compound; symmetry; theory; G-modulus [GPa]; elastic modulus (E) [GPa]
tetragonal ReCoOs2Ir4; P4/nmm, no. 129; r²SCAN; 216; 539